Calculations on Pd5AlI2 in I4/mmm with PBE yield a ΔEf of -0.42 eV atom⁻¹. With a learned potential, harmonic, on a structure that the potential relaxed and DFT didn't, we obtain for Heusler Ni₂MnGe in Fm3̄m a minimum optical mode frequency at Γ from a machine-learning force field (MLFF, imaginary modes negative) of 147 1/cm, a highest zone-centre mode wavenumber from an ML force field neglecting LO/TO splitting of 254 1/cm, a lowest phonon frequency at cell-doubling wavevectors from a machine-learning potential (negative if imaginary) of 69 1/cm, a MLIP minimum phonon frequency ω_min (negative if imaginary, otherwise 0) of 0 1/cm, a phonon ω_max (MLIP) of 271 1/cm and a first moment of the normalised phonon DOS from a machine-learned potential of 168 1/cm. Calculations on TiCr₂H₆ in I4/mmm with r2SCAN yield a magnetic moment of 0.67 μB per atom. Calculations on LiTaOF₄ in C2 with r2SCAN+rVV10 yield a bulk modulus B of 36 GPa. As measured, KHS (R-3m) has a formation enthalpy of -63.31 kcal/mol. With r2SCAN, we obtain for KHS in P4/nmm a ΔEf of -0.87 eV atom⁻¹. With r2SCAN+D4, we obtain for (HClO)(Cl2) in P21 a mean atomic volume of 22.7 Å³/atom. With HSE06, we obtain for BaBeSi₂Te₆ in I4/mcm a calculated band gap Eg of 1.51 eV. Calculations on ThTe in Pm3̄m with PBE yield a ΔEf of -1.09 eV atom⁻¹.